DFT results

- NO adsorbed on the hydroxylated (0001) surface of α-Al2O3, with 15.3 bridging OH groups per nm², molecular adsorption, coverage 0.73 nm⁻²: r2SCAN+rVV10 (remark: not checked against measurements) adsorption energy, defined as E(adsorbate/surface) − E(surface) − E(free adsorbate) -0.30 eV
- SiCl2 on Si(100)(2×1) with a single OH and a single H on each dimer, the OH groups aligned on one side of the row, molecular adsorption, coverage 0.85 nm⁻²: ωB97M-V//r2SCAN+rVV10 (remark: not checked against measurements; at best metastable, as a reacted form is lower in r2SCAN+rVV10) adsorption energy, defined as E(adsorbate/surface) − E(surface) − E(free adsorbate) -1.27 eV
- Hf(NEtMe)4 adsorbed on α-cristobalite SiO2(101) with 2.4 OSiMe3 and 2.4 OH per nm², molecular adsorption, coverage 0.61 nm⁻²: r2SCAN+rVV10 (remark: not checked against measurements; one of several forms of this termination) adsorption energy, defined as E(adsorbate/surface) − E(surface) − E(free adsorbate) -0.72 eV
- acetylacetone (enol) adsorbed on β-Si3N4(0001) with 6.0 F and 6.0 NH per nm², molecular adsorption, coverage 0.67 nm⁻²: r2SCAN+rVV10 (remark: not checked against measurements) adsorption energy, defined as E(adsorbate/surface) − E(surface) − E(free adsorbate) -0.62 eV
- Mo(PhEt)2 adsorbed on Mo(110) precovered with 4.6 CN per nm², 1.75 nm² cell, PhEt: ethylbenzene: optB88-vdW//rev-vdW-DF2 (remark: the same calculation in rev-vdW-DF2 missed its lab check on clean surfaces) energy of adsorption (negative = exothermic) -1.77 eV, adsorption energy difference from the bare surface (positive if weaker) 0.34 eV
- acetylacetone (enol) adsorbed on hydroxylated monoclinic HfO2(-111), with 2.3 terminal OH and 2.3 bridging OH per nm², molecular adsorption, coverage 0.76 nm⁻²: RPA+rSE@PBEsol//r2SCAN+rVV10 (remark: not checked against measurements; at best metastable, as a reacted form is lower in r2SCAN+rVV10; a bond of the surface opens) adsorption energy, defined as E(adsorbate/surface) − E(surface) − E(free adsorbate) -1.45 eV
- Ru(tmm)(CO)3 adsorbed on Ru(0001) precovered with 10.1 O per nm², 1.59 nm² cell, tmm: trimethylenemethane: r2SCAN+rVV10//rev-vdW-DF2 (remark: the same calculation in rev-vdW-DF2 missed its lab check on clean surfaces) energy of adsorption (negative = exothermic) -2.04 eV